Computed values

1. Ta3Re2CoSi3 (space group P-62m): r2SCAN meta-GGA volume 14.4 Å³/atom